First-principles data

r2SCAN+rVV10, for the best-conducting or the mean polarisation run on Hg4Nb3S6 (P-62m) (remark: above a zero of ε1 at 0.42 eV that is too damped to count) finished: lowest plasmon energy (best-conducting or mean polarization) = 18.96 eV
r2SCAN+rVV10, for the best-conducting or the mean polarisation run on CaPt2Al2 (P4/nmm) (remark: above a zero of ε1 at 7.44 eV that is too damped to count) finished: lowest plasmon energy (best-conducting or mean polarization) = 14.44 eV
PBEsol, for the best-conducting or the mean polarisation run on LiWO3 (R3c), wavelength: 633, thickness: 200 finished: lowest plasmon energy (best-conducting or mean polarization) = 2.43 eV
r2SCAN, for the best-conducting or the mean polarisation run on MgCdIn (P4mm) finished: lowest plasmon energy (best-conducting or mean polarization) = 10.33 eV
r2SCAN, for the best-conducting or the mean polarisation run on CaTe3 (Im-3m) finished: lowest plasmon energy (best-conducting or mean polarization) = 3.15 eV
r2SCAN, for the best-conducting or the mean polarisation run on MgHfRh2 (Fm-3m) (remark: above a zero of ε1 at 0.48 eV that is too damped to count) finished: lowest plasmon energy (best-conducting or mean polarization) = 13.62 eV
r2SCAN, for the best-conducting or the mean polarisation run on Ca4Ga3Si5 (P-6m2) (remark: above a zero of ε1 at 1.64 eV that is too damped to count) finished: lowest plasmon energy (best-conducting or mean polarization) = 14.10 eV
r2SCAN, for the best-conducting or the mean polarisation run on Lu2BN2 (Cmcm) finished: lowest plasmon energy (best-conducting or mean polarization) = 1.47 eV
r2SCAN, for the best-conducting or the mean polarisation run on TlY2O2 (I4/mmm) finished: lowest plasmon energy (best-conducting or mean polarization) = 2.31 eV
r2SCAN+rVV10, for the best-conducting or the mean polarisation run on Nb3Mo3SnSi (R3) finished: lowest plasmon energy (best-conducting or mean polarization) = 20.64 eV
PBEsol, for the best-conducting or the mean polarisation run on MgPd4PtSe (P4/mmm), wavelength: 633, thickness: 10 (remark: above a zero of ε1 at 0.41 eV that is too damped to count) finished: lowest plasmon energy (best-conducting or mean polarization) = 16.97 eV
r2SCAN, for the best-conducting or the mean polarisation run on ScTi3As2 (I4mm) (remark: above a zero of ε1 at 0.84 eV that is too damped to count) finished: lowest plasmon energy (best-conducting or mean polarization) = 18.95 eV
PBEsol, for the best-conducting or the mean polarisation run on ScCo2Ge2 (I4/mmm), wavelength: 633, thickness: 10 (remark: above a zero of ε1 at 1.64 eV that is too damped to count) finished: lowest plasmon energy (best-conducting or mean polarization) = 16.91 eV
r2SCAN, for the best-conducting or the mean polarisation run on Mg2Pd4SnSi (R-3m) finished: lowest plasmon energy (best-conducting or mean polarization) = 2.31 eV
r2SCAN, for the best-conducting or the mean polarisation run on BaBiPo2Te (P4/nmm) (remark: above a zero of ε1 at 3.77 eV that is too damped to count) finished: lowest plasmon energy (best-conducting or mean polarization) = 12.52 eV
r2SCAN+rVV10, for the best-conducting or the mean polarisation run on AcBiTe4 (P4/nmm) finished: lowest plasmon energy (best-conducting or mean polarization) = 15.47 eV